Calculated properties

* hydrogen interstitial (H_i) in amorphous In-Ti oxide with In:Ti = 5:1, Fermi level at the conduction band edge, relative to ½H2: HISS (remark: a learned potential made the glass; not checked against measurements; single trapped electrons weren't searched, and may be lower in hybrids) std. dev. over samples of E_f at the most stable site, charge +1 0.27 eV, standard deviation across samples of the formation energy at the most stable site in charge state -1 (hydride only for charge -1) 0.19 eV
* interstitial hydrogen in amorphous indium gallium tin oxide (In:Ga:Sn = 4:1:1), Fermi level at the conduction band edge, relative to ½H2: HSE06 hybrid DFT (remark: a learned potential made the glass; not checked against measurements) std. dev. over samples of E_f at the most stable site, charge +1 0.08 eV, standard deviation across samples of the formation energy at the most stable site in charge state -1 (hydride only for charge -1) 0.19 eV
* an O vacancy in amorphous In-Ga-Zn oxide (In:Ga:Zn = 5:1:3), Fermi level at the conduction band minimum, against ½O2: r2SCAN meta-GGA (remark: a learned potential made the glass; not checked against measurements) std. dev. over samples of E_f at the most stable site, charge +2 0.09 eV